{"formula": "bare Mo(110) versus α-cristobalite SiO2(101) with 4.9 NH2 per nm²", "case": "initial uptake of MoCl5 after the inhibitor aniline (100 Pa; a full layer wherever it stays), precursor pressure at the surface 10 Pa", "xc": "transition-state theory on optB88-vdW//r2SCAN+rVV10 (no better than guessing on published processes)", "remark": "r2SCAN+rVV10 missed its lab check on sticking probabilities; first steps on ideal surfaces, not a film's selectivity; the slab has a lower form; this approach missed its lab check on selectivity", "log10 of the uptake rate on Mo(110) over that on aminated cristobalite (250 °C)": 0.0, "log10 of the uptake rate on Mo(110) over that on aminated cristobalite (550 °C)": -1.9}